DFT results

At the r²SCAN+rVV10 level, atomic H adsorbed on fluorinated β-Ga2O3(010), with 2.9 terminal F and 8.7 bridging F per nm² (coverage 0.73 per nm²) (remark: a self-trapped state could be lower; the gap nearly closes, so it's sensitive to the cell and method; the surface is metastable, as it has a lower form) shows a shortest bond from adsorbate H to surface O of 0.97 Å.

According to r²SCAN+rVV10, atomic H on the unpassivated (001) facet of m-WO3 (θ = 0.92 nm⁻²) (remark: the gap nearly closes, so it's sensitive to the cell and method) has a shortest bond from adsorbate H to surface O of 0.98 Å.

According to r²SCAN+rVV10, atomic H adsorbed on fluorinated bixbyite In2O3(111), with 10.1 F per nm² (θ = 0.56 nm⁻²) (remark: a self-trapped state could be lower; the gap nearly closes, so it's sensitive to the cell and method; one of several forms of this termination) has a shortest bond from adsorbate H to surface O of 0.99 Å.

At the r²SCAN+rVV10 level, atomic H adsorbed on hydroxylated rutile SnO2(110), with 4.7 terminal OH and 4.7 bridging OH per nm² (θ = 0.78 nm⁻²) (remark: a self-trapped state could be lower; the gap nearly closes, so it's sensitive to the cell and method; a bond of the surface opens) shows a shortest bond from adsorbate H to surface O of 0.97 Å.